Calculated properties

At the RPBE on r²SCAN geometries level, one impact of a neutral 50 eV Ar atom on clean monoclinic HfO2(-111) surface (incident at 30° from the normal, on a line that passes 0.55 Å from Hf 1.2 Å below the top and 1.68 Å from O 0.6 Å below the top, slab at 0 K, at the moment of the greatest force on the projectile) (remark: not checked against measurements; one trajectory, not a mean) shows a relative potential energy (reference: substrate at rest, projectile far from the surface) of 37.85 eV.

At the r²SCAN+rVV10 on r²SCAN geometries level, one impact of a neutral 15 eV Ar atom on Si(100)-(2×1), with one H on each dimer atom (incident along the normal, aimed at a point 0.1 Å from the middle of the widest gap between the top atoms, on a line that passes 1.91 Å from Si 1.2 Å below the top and 0.15 Å from Si 2.5 Å below the top, slab at 0 K, at the moment of the greatest force on the projectile) (remark: not checked against measurements; one trajectory, not a mean) shows a relative potential energy (reference: substrate at rest, projectile far from the surface) of 9.17 eV.

At the PBEsol on r²SCAN geometries level, one impact of a neutral 15 eV Ar atom on free-standing single-layer hexagonal BN (incident along the normal, on a line that passes 0.71 Å from B at the top and 0.73 Å from N at the top, slab at 0 K, at the moment of the greatest force on the projectile) (remark: not checked against measurements; one trajectory, not a mean) shows a relative potential energy (reference: substrate at rest, projectile far from the surface) of 6.77 eV.

At the PBEsol on r²SCAN geometries level, one impact of a neutral 25 eV O atom on clean (100) surface of TiN (incident along the normal, aimed at a point 0.1 Å from the highest Ti atom, on a line that passes 0.10 Å from Ti 0.2 Å below the top and 0.10 Å from N 2.2 Å below the top, slab at 0 K, at the moment of the greatest force on the projectile) (remark: not checked against measurements; the pseudopotentials make the closest collision's repulsion too high; one trajectory, not a mean) shows a relative potential energy (reference: substrate at rest, projectile far from the surface) of 19.60 eV.

According to r2SCAN meta-GGA, one impact of a neutral 25 eV Ar atom on α-quartz SiO2(0001) with 9.7 geminal silanols per nm², after 9.7 exchanges per nm² of OH for F (incident along the normal, on a line that passes 1.19 Å from F 1.3 Å above the top and 1.39 Å from Si at the top, slab at 0 K, at the moment of the greatest force on the projectile) (remark: not checked against measurements; one trajectory, not a mean) has a relative potential energy (reference: substrate at rest, projectile far from the surface) of 5.09 eV.

According to PBEsol on r²SCAN geometries, one impact of a neutral 25 eV Ne atom on rearranged a-Si3N4 slab with NH2 and NH species (incident along the normal, on a line that passes 1.12 Å from N 4.2 Å below the top and 0.41 Å from Si 5.2 Å below the top, slab at 0 K, at the moment of the greatest force on the projectile) (remark: not checked against measurements; one trajectory, not a mean; a learned potential made the glass) has a relative potential energy (reference: substrate at rest, projectile far from the surface) of 9.78 eV.

According to PBEsol on r²SCAN geometries, one impact of a neutral 15 eV Ar atom on p(2×2) asymmetric-dimer model of clean Ge(100) (incident along the normal, aimed at a point 0.1 Å from the middle of the widest gap between the top atoms, on a line that passes 1.88 Å from Ge 1.6 Å below the top and 0.26 Å from Ge 3.0 Å below the top, slab at 0 K, at the moment of the greatest force on the projectile) (remark: not checked against measurements; one trajectory, not a mean) has a relative potential energy (reference: substrate at rest, projectile far from the surface) of 9.94 eV.